1. OH-terminated amorphous InGaZnO4 (6.9 OH nm⁻²), surface Ga atom (bonded to 4 O, and to N of the adsorbate; 0.8 Å below the adsorbate-free surface's top heavy atom) beside intact adsorbed Hf(NEtMe)4, surface coverage 0.43 nm⁻²: PBEsol ΔSCF on r2SCAN+rVV10 geometries (remark: its lab check passed, but had no case like this; one small patch, and a learned potential made the glass; the surface is metastable, as it has a lower form; its calibration, in a metal, may not carry over; at best metastable, as a reacted form is lower) E_B(Ga 2p3/2) (adsorbate-free surface E_vac = 0, calibrated to one experimental line) 1121.56 eV
2. bare β-Ga2O3(010), surface Ga atom (bonded to 3 O, and to O of the adsorbate; level with the adsorbate-free surface's top heavy atom) beside reacted AlMe2(OiPr) (split into C4H10AlO (on Ga and O) and CH3 (on Ga)), coverage 0.73 per nm²: r2SCAN ΔSCF on r2SCAN+rVV10 geometries (remark: its lab check passed, but had no case like this; the surface is metastable, as it has a lower form; its calibration, in a metal, may not carry over; other products may be lower) E_B(Ga 2p3/2) (adsorbate-free surface E_vac = 0, calibrated to one experimental line) 1123.50 eV
3. clean (110) surface of GaAs, surface Ga atom (bonded to 3 As, and to O of the adsorbate; 0.4 Å below the adsorbate-free surface's top heavy atom) beside intact adsorbed RuO4, surface coverage 0.74 nm⁻²: PBEsol ΔSCF on r2SCAN+rVV10 geometries (remark: its lab check passed, but had no case like this; partly dissociated, with a bond stretched by over 18%; its calibration, in a metal, may not carry over; a bond of the surface opens) E_B(Ga 2p3/2) (adsorbate-free surface E_vac = 0, calibrated to one experimental line) 1121.29 eV
4. GaN(10-10), with one F on each top Ga and one H on each top N, surface Ga atom (bonded to 3 N, and to Cl of the adsorbate; 1.6 Å below the adsorbate-free surface's top heavy atom) beside reacted HfCl4 (turned into Cl4FHf (with F from the slab, on F and Ga)), surface coverage 1.01 nm⁻²: HSE06 ΔSCF on r2SCAN+rVV10 geometries (remark: its lab check passed, but had no case like this; its calibration, in a metal, may not carry over; other products may be lower) E_B(Ga 2p3/2) (adsorbate-free surface E_vac = 0, calibrated to one experimental line) 1124.25 eV